Simulation summary

- LiMnUSe4 [Imma]: r2SCAN+rVV10 bare plasma frequency ωpl 1.09 eV, √⟨v_F²⟩ 1.96 ×10⁵ m/s, ρλ 88.2 ×10⁻¹⁶ Ω m², ωp,min 0.87 eV, max. plasma freq. 1.35 eV, electrical resistivity times electron mean free path (ρ·λ) for transport along the best axis 57.2 ×10⁻¹⁶ Ω m²
- trigonal MgCu8In3 intermetallic [P3m1, No. 156]: r²SCAN bare plasma frequency ωpl 4.79 eV, √⟨v_F²⟩ 7.20 ×10⁵ m/s, ρλ 17.2 ×10⁻¹⁶ Ω m², ωp,min 3.46 eV, max. plasma freq. 5.33 eV, electrical resistivity times electron mean free path (ρ·λ) for transport along the best axis 14.9 ×10⁻¹⁶ Ω m²
- Sr2Au6SnSi [Pmmn]: r²SCAN bare plasma frequency ωpl 4.02 eV, √⟨v_F²⟩ 6.46 ×10⁵ m/s, ρλ 21.0 ×10⁻¹⁶ Ω m², ωp,min 3.38 eV, max. plasma freq. 4.86 eV, electrical resistivity times electron mean free path (ρ·λ) for transport along the best axis 15.3 ×10⁻¹⁶ Ω m²
- HfNi2ZnSb2 [I-42d]: r²SCAN bare plasma frequency ωpl 0.62 eV, √⟨v_F²⟩ 2.81 ×10⁵ m/s, ρλ 378 ×10⁻¹⁶ Ω m², ωp,min 0.61 eV, max. plasma freq. 0.62 eV, electrical resistivity times electron mean free path (ρ·λ) for transport along the best axis 378 ×10⁻¹⁶ Ω m²
- tetragonal strontium indium oxide Sr4InO5 [I4, No. 79]: r²SCAN bare plasma frequency ωpl 1.80 eV, √⟨v_F²⟩ 3.94 ×10⁵ m/s, ρλ 60.5 ×10⁻¹⁶ Ω m², ωp,min 0.62 eV, max. plasma freq. 3.00 eV, electrical resistivity times electron mean free path (ρ·λ) for transport along the best axis 21.7 ×10⁻¹⁶ Ω m²
- monoclinic Mg5Ga12Al2 intermetallic [C2/m, No. 12]: r²SCAN bare plasma frequency ωpl 4.92 eV, √⟨v_F²⟩ 7.49 ×10⁵ m/s, ρλ 16.5 ×10⁻¹⁶ Ω m², ωp,min 4.39 eV, max. plasma freq. 5.67 eV, electrical resistivity times electron mean free path (ρ·λ) for transport along the best axis 13.1 ×10⁻¹⁶ Ω m²
- rhombohedral actinium americium nitride AcAmN2 [R-3m, No. 166]: r²SCAN bare plasma frequency ωpl 2.47 eV, √⟨v_F²⟩ 2.82 ×10⁵ m/s, ρλ 23.4 ×10⁻¹⁶ Ω m², ωp,min 1.54 eV, max. plasma freq. 2.82 eV, electrical resistivity times electron mean free path (ρ·λ) for transport along the best axis 17.7 ×10⁻¹⁶ Ω m²
- orthorhombic Ba2Ag2Au3 intermetallic [Cmcm, No. 63]: r²SCAN bare plasma frequency ωpl 2.83 eV, √⟨v_F²⟩ 5.62 ×10⁵ m/s, ρλ 36.5 ×10⁻¹⁶ Ω m², ωp,min 2.49 eV, max. plasma freq. 3.07 eV, electrical resistivity times electron mean free path (ρ·λ) for transport along the best axis 32.9 ×10⁻¹⁶ Ω m²
- tetragonal Sr5In4Ga intermetallic [P4/mmm, No. 123]: r²SCAN bare plasma frequency ωpl 5.35 eV, √⟨v_F²⟩ 8.49 ×10⁵ m/s, ρλ 15.0 ×10⁻¹⁶ Ω m², ωp,min 5.21 eV, max. plasma freq. 5.42 eV, electrical resistivity times electron mean free path (ρ·λ) for transport along the best axis 14.2 ×10⁻¹⁶ Ω m²
- tetragonal V2FeNi intermetallic [P4/mmm, No. 123]: r²SCAN bare plasma frequency ωpl 4.93 eV, √⟨v_F²⟩ 3.17 ×10⁵ m/s, ρλ 7.16 ×10⁻¹⁶ Ω m², ωp,min 4.71 eV, max. plasma freq. 5.04 eV, electrical resistivity times electron mean free path (ρ·λ) for transport along the best axis 6.89 ×10⁻¹⁶ Ω m²
- trigonal barium tantalum oxide Ba8Ta7O24 [P3m1, No. 156]: r²SCAN bare plasma frequency ωpl 1.12 eV, √⟨v_F²⟩ 2.49 ×10⁵ m/s, ρλ 109 ×10⁻¹⁶ Ω m², ωp,min 0.04 eV, max. plasma freq. 1.37 eV, electrical resistivity times electron mean free path (ρ·λ) for transport along the best axis 72.6 ×10⁻¹⁶ Ω m²
- ScNb6Sn6 [P6/mmm]: r²SCAN bare plasma frequency ωpl 2.33 eV, √⟨v_F²⟩ 4.67 ×10⁵ m/s, ρλ 44.9 ×10⁻¹⁶ Ω m², ωp,min 2.21 eV, max. plasma freq. 2.56 eV, electrical resistivity times electron mean free path (ρ·λ) for transport along the best axis 34.8 ×10⁻¹⁶ Ω m²